{"compound": "Hf3N4", "space_group": "C2/m", "system": "at 600 K", "method": "DFT-r2SCAN", "lattice thermal conductivity along the a axis [W/(m·K)]": 4.8, "κL,b [W/(m·K)]": 8.0, "c-axis lattice thermal conductivity [W/(m·K)]": 5.4}